DFT (r2SCAN) predicts that Ca2HfO4 (Pbam, #55) has an a-axis thermal pressure coefficient at 300 K of 4.2 MPa/K, a thermal pressure coefficient along the b axis at 300 K of 3.5 MPa/K and a thermal pressure slope ∂Pth/∂T along c at 300 K of 4.1 MPa/K.
DFT (r2SCAN) gives C11b MoGe2 an a-axis thermal pressure coefficient at 300 K of 4.5 MPa/K, a thermal pressure coefficient along the b axis at 300 K of 4.5 MPa/K and a thermal pressure slope ∂Pth/∂T along c at 300 K of 5.6 MPa/K.
DFT (r2SCAN) predicts that marcasite-type RuTe2 has an a-axis thermal pressure coefficient at 300 K of 2.6 MPa/K, a thermal pressure coefficient along the b axis at 300 K of 2.8 MPa/K and a thermal pressure slope ∂Pth/∂T along c at 300 K of 2.3 MPa/K.
DFT (r2SCAN) predicts that ZrS (P4/nmm, #129) has an a-axis thermal pressure coefficient at 300 K of 6.2 MPa/K, a thermal pressure coefficient along the b axis at 300 K of 6.2 MPa/K and a thermal pressure slope ∂Pth/∂T along c at 300 K of 2.6 MPa/K.
DFT (r2SCAN) gives La3MnAlS7 (P6_3, #173) an a-axis thermal pressure coefficient at 300 K of 2.1 MPa/K, a thermal pressure coefficient along the b axis at 300 K of 2.1 MPa/K and a thermal pressure slope ∂Pth/∂T along c at 300 K of 1.7 MPa/K.
r²SCAN+rVV10 predicts that hexagonal GeSb2Te4 (R-3m) has an a-axis thermal pressure coefficient at 300 K of 2.7 MPa/K, a thermal pressure coefficient along the b axis at 300 K of 2.7 MPa/K and a thermal pressure slope ∂Pth/∂T along c at 300 K of 1.6 MPa/K.
DFT (r2SCAN) predicts that Ba4Sn3O10 (I4/mmm) has an a-axis thermal pressure coefficient at 300 K of 3.6 MPa/K, a thermal pressure coefficient along the b axis at 300 K of 3.6 MPa/K and a thermal pressure slope ∂Pth/∂T along c at 300 K of 3.8 MPa/K.
DFT (r2SCAN) predicts that YCuIn (P-62m, #189) has an a-axis thermal pressure coefficient at 300 K of 3.4 MPa/K, a thermal pressure coefficient along the b axis at 300 K of 3.4 MPa/K and a thermal pressure slope ∂Pth/∂T along c at 300 K of 3.4 MPa/K.
DFT (r2SCAN) predicts that SrN2 (I4/mmm) has an a-axis thermal pressure coefficient at 300 K of 3.8 MPa/K, a thermal pressure coefficient along the b axis at 300 K of 3.8 MPa/K and a thermal pressure slope ∂Pth/∂T along c at 300 K of 3.3 MPa/K.
DFT (r2SCAN) gives YCuSb2 (P4/nmm) an a-axis thermal pressure coefficient at 300 K of 4.5 MPa/K, a thermal pressure coefficient along the b axis at 300 K of 4.5 MPa/K and a thermal pressure slope ∂Pth/∂T along c at 300 K of 2.9 MPa/K.
DFT (r2SCAN) predicts that 3R-CuScO2 has an a-axis thermal pressure coefficient at 300 K of 1.7 MPa/K, a thermal pressure coefficient along the b axis at 300 K of 1.7 MPa/K and a thermal pressure slope ∂Pth/∂T along c at 300 K of 0.95 MPa/K.
DFT (r2SCAN) predicts that CrB-type TaB has an a-axis thermal pressure coefficient at 300 K of 4.2 MPa/K, a thermal pressure coefficient along the b axis at 300 K of 4.5 MPa/K and a thermal pressure slope ∂Pth/∂T along c at 300 K of 4.2 MPa/K.